Simulation summary

At the r2SCAN meta-GGA level, monoclinic Al9Mn2 (P2_1/c) shows an average QTAIM atomic volume of Mn of 25.7 Å³ and an average QTAIM atomic volume of Al of 13.1 Å³.
At the r2SCAN meta-GGA level, tetragonal InPtTeO6 (P4_2nm) shows an average QTAIM atomic volume of Pt of 13.2 Å³, an average QTAIM atomic volume of In of 11.5 Å³, an average QTAIM atomic volume of Te of 10.8 Å³ and an average QTAIM atomic volume of O of 12.4 Å³.
At the r2SCAN meta-GGA level, triclinic Ga3Au2Mg4 (P-1) shows an average QTAIM atomic volume of Mg of 6.7 Å³, an average QTAIM atomic volume of Au of 32.7 Å³ and an average QTAIM atomic volume of Ga of 26.0 Å³.
At the r2SCAN+rVV10 level, Sr8AgBi5 (I-4) shows an average QTAIM atomic volume of Sr of 22.4 Å³, an average QTAIM atomic volume of Ag of 46.4 Å³ and an average QTAIM atomic volume of Bi of 57.5 Å³.
According to r2SCAN meta-GGA, hexagonal V2Ru2Ba6Na2O17 (P6_3/mmc) has an average QTAIM atomic volume of Na of 7.3 Å³, an average QTAIM atomic volume of Ba of 23.5 Å³, an average QTAIM atomic volume of Ru of 9.6 Å³, an average QTAIM atomic volume of V of 7.3 Å³ and an average QTAIM atomic volume of O of 14.7 Å³.
At the r2SCAN+U level, orthorhombic Cr2PtO6 (Pnnm) shows an average QTAIM atomic volume of Pt of 12.1 Å³, an average QTAIM atomic volume of Cr of 7.1 Å³ and an average QTAIM atomic volume of O of 11.3 Å³.
At the r2SCAN+U level, monoclinic Mo2RuNaO8 (C2/m) shows an average QTAIM atomic volume of Na of 8.6 Å³, an average QTAIM atomic volume of Ru of 11.5 Å³, an average QTAIM atomic volume of Mo of 11.5 Å³ and an average QTAIM atomic volume of O of 16.5 Å³.
According to r2SCAN meta-GGA, monoclinic SnAgPd4 (C2/m) has an average QTAIM atomic volume of Pd of 16.3 Å³, an average QTAIM atomic volume of Ag of 15.4 Å³ and an average QTAIM atomic volume of Sn of 15.7 Å³.
According to r2SCAN+U+rVV10, trigonal Re2CoO8 (P-3m1) has an average QTAIM atomic volume of Co of 8.8 Å³, an average QTAIM atomic volume of Re of 11.6 Å³ and an average QTAIM atomic volume of O of 16.8 Å³.
According to r2SCAN meta-GGA, monoclinic PbSnAs2O8 (C2/m) has an average QTAIM atomic volume of Pb of 22.4 Å³, an average QTAIM atomic volume of Sn of 9.7 Å³, an average QTAIM atomic volume of As of 7.9 Å³ and an average QTAIM atomic volume of O of 15.5 Å³.
At the r2SCAN meta-GGA level, orthorhombic NiHf2B2 (Cmmm) shows an average QTAIM atomic volume of Hf of 12.5 Å³, an average QTAIM atomic volume of Ni of 15.9 Å³ and an average QTAIM atomic volume of B of 10.3 Å³.
At the r2SCAN+rVV10 level, Fr2KInBr6 (Fm-3m) shows an average QTAIM atomic volume of Fr of 46.9 Å³, an average QTAIM atomic volume of K of 19.4 Å³, an average QTAIM atomic volume of In of 14.7 Å³ and an average QTAIM atomic volume of Br of 41.3 Å³.
According to r2SCAN meta-GGA, SrAu4Ge2 (C2/m) has an average QTAIM atomic volume of Sr of 18.1 Å³, an average QTAIM atomic volume of Au of 24.2 Å³ and an average QTAIM atomic volume of Ge of 17.9 Å³.
At the r2SCAN meta-GGA level, tetragonal BiPtPd2 (P4/mmm) shows an average QTAIM atomic volume of Pd of 16.1 Å³, an average QTAIM atomic volume of Pt of 19.2 Å³ and an average QTAIM atomic volume of Bi of 18.1 Å³.
At the r2SCAN+U level, tetragonal CuAg5F8 (I-4) shows an average QTAIM atomic volume of Ag of 16.3 Å³, an average QTAIM atomic volume of Cu of 9.6 Å³ and an average QTAIM atomic volume of F of 11.5 Å³.
At the r2SCAN meta-GGA level, tetragonal RhZrCa (P4/nmm) shows an average QTAIM atomic volume of Ca of 17.0 Å³, an average QTAIM atomic volume of Zr of 17.3 Å³ and an average QTAIM atomic volume of Rh of 39.9 Å³.
At the r2SCAN+rVV10 level, KHg2AuBr8 (P-1) shows an average QTAIM atomic volume of K of 22.7 Å³, an average QTAIM atomic volume of Hg of 26.4 Å³, an average QTAIM atomic volume of Au of 21.1 Å³ and an average QTAIM atomic volume of Br of 36.8 Å³.
According to r2SCAN meta-GGA, monoclinic Zn2La6N (P2_1/c) has an average QTAIM atomic volume of La of 30.4 Å³, an average QTAIM atomic volume of Zn of 32.9 Å³ and an average QTAIM atomic volume of N of 14.9 Å³.
At the r2SCAN+rVV10 level, orthorhombic MnNa2Se2 (Ibam) shows an average QTAIM atomic volume of Na of 10.1 Å³, an average QTAIM atomic volume of Mn of 14.1 Å³ and an average QTAIM atomic volume of Se of 41.7 Å³.
At the r2SCAN meta-GGA level, orthorhombic AlGa2Y3 (Pnma) shows an average QTAIM atomic volume of Y of 18.7 Å³, an average QTAIM atomic volume of Ga of 34.4 Å³ and an average QTAIM atomic volume of Al of 20.7 Å³.
At the r2SCAN meta-GGA level, tetragonal Ga2Fe2YB (P4/mmm) shows an average QTAIM atomic volume of Y of 15.3 Å³, an average QTAIM atomic volume of Fe of 12.5 Å³, an average QTAIM atomic volume of Ga of 18.1 Å³ and an average QTAIM atomic volume of B of 11.0 Å³.
At the r2SCAN meta-GGA level, tetragonal Al4AuCu3Y2 (P-4m2) shows an average QTAIM atomic volume of Y of 16.1 Å³, an average QTAIM atomic volume of Cu of 23.8 Å³, an average QTAIM atomic volume of Au of 29.3 Å³ and an average QTAIM atomic volume of Al of 10.8 Å³.
At the r2SCAN+U level, triclinic Ca2Cr(PO4)2·2H2O (P-1) shows an average QTAIM atomic volume of Ca of 11.7 Å³, an average QTAIM atomic volume of Cr of 10.7 Å³, an average QTAIM atomic volume of H of 1.5 Å³, an average QTAIM atomic volume of P of 2.8 Å³ and an average QTAIM atomic volume of O of 14.7 Å³.
At the r2SCAN meta-GGA level, tetragonal SnAl4Ga3Ba2 (P-4m2) shows an average QTAIM atomic volume of Ba of 26.7 Å³, an average QTAIM atomic volume of Ga of 28.5 Å³, an average QTAIM atomic volume of Al of 16.5 Å³ and an average QTAIM atomic volume of Sn of 33.0 Å³.
At the r2SCAN+rVV10 level, monoclinic C16H8N6 (P2_1/c) shows an average QTAIM atomic volume of C of 10.3 Å³, an average QTAIM atomic volume of H of 6.0 Å³ and an average QTAIM atomic volume of N of 16.7 Å³.
At the r2SCAN meta-GGA level, hexagonal FeNa6S4 (P6_3mc) shows an average QTAIM atomic volume of Na of 10.0 Å³, an average QTAIM atomic volume of Fe of 13.2 Å³ and an average QTAIM atomic volume of S of 40.1 Å³.
At the r2SCAN meta-GGA level, orthorhombic Ga2Ag3La3 (Cmcm) shows an average QTAIM atomic volume of La of 25.3 Å³, an average QTAIM atomic volume of Ag of 26.7 Å³ and an average QTAIM atomic volume of Ga of 23.0 Å³.
According to r2SCAN meta-GGA, Hf2ZrNi4Bi4 (I-42m) has an average QTAIM atomic volume of Hf of 15.3 Å³, an average QTAIM atomic volume of Zr of 15.4 Å³, an average QTAIM atomic volume of Ni of 17.0 Å³ and an average QTAIM atomic volume of Bi of 29.8 Å³.
At the r2SCAN meta-GGA level, Ca2AlO3F (P4/nmm) shows an average QTAIM atomic volume of Ca of 11.5 Å³, an average QTAIM atomic volume of Al of 3.2 Å³, an average QTAIM atomic volume of O of 13.4 Å³ and an average QTAIM atomic volume of F of 14.9 Å³.
At the r2SCAN meta-GGA level, triclinic Ta14Cu3S24 (P1) shows an average QTAIM atomic volume of Cu of 13.5 Å³, an average QTAIM atomic volume of Ta of 13.3 Å³ and an average QTAIM atomic volume of S of 21.3 Å³.
According to r2SCAN+U, Li4Cr2Si3O10 (C2/c) has an average QTAIM atomic volume of Li of 3.3 Å³, an average QTAIM atomic volume of Cr of 11.3 Å³, an average QTAIM atomic volume of Si of 2.8 Å³ and an average QTAIM atomic volume of O of 16.3 Å³.
According to r2SCAN meta-GGA, orthorhombic HfY3P4 (Cmmm) has an average QTAIM atomic volume of Y of 14.7 Å³, an average QTAIM atomic volume of Hf of 14.0 Å³ and an average QTAIM atomic volume of P of 28.2 Å³.